optB88-vdW//rev-vdW-DF2 gives SiH2Cl2* dissociation to SiHCl2* + H* on the Ru/Si termination of CsCl-type RuSi(110), Cl-precovered at 7.2 nm⁻² (0.97 nm² cell) (remark: the same calculation in rev-vdW-DF2 missed its lab check on clean surfaces' barriers; the layer rearranges into a higher form than its reference, and a lower one may exist; the surface itself rearranges) an intrinsic activation energy of the surface step, from the adsorbed reactant of 0.20 eV.